Simulation summary

crystal	symmetry	case	theory	calculated E_gap [eV]
KPbSeI	R3m, no. 160	-	PBE0	3.46
Ta₃Mg	P4/mmm, no. 123	using the Ta₃In cell parameters	HISS	0.00
Mg2CdHgZn2Te6	P2	+2.4% biaxial strain in the (001) plane	hybrid DFT (HSE06)	0.96
CsBr2	C2/m	-	LAK	2.32
YTi₂InC	P4/mmm, no. 123	-	DFT (PBEsol)	0.00
CsBeBrCl2	Cc	+2.4% uniaxial strain along [100], other dimensions held	MVS	6.46
Pt2AgGa2	P-3m1	-	hybrid DFT (HSE06)	0.00
TlCu3Se2	C2/m	-	DFT (PBEsol)	0.00
NaKH₂	R3m, no. 160	-	hybrid DFT (HSE06)	3.86
Ta₃Ir₅	Amm2, no. 38	-	r2SCAN+SOC	0.00
Sn₂TiSe₆	R3̄, no. 148	-	r2SCAN+rVV10	0.00
KAsF₄	C2, no. 5	-	DD-RSH-CAM	9.35
HfZr2C3	P3m1	-1.6% biaxial strain in the (0001) plane	rSCAN	0.59
MgCdSSe	Pmm2, no. 25	-0.8% equibiaxial strain in (010)	DFT (r2SCAN)	2.13
Ba₂IrCu	R3m, no. 160	at p = 2 GPa	hybrid DFT (HSE06)	0.00
LiRhTe₂	R3̄m, no. 166	-	PBEsol+DMFT	0.25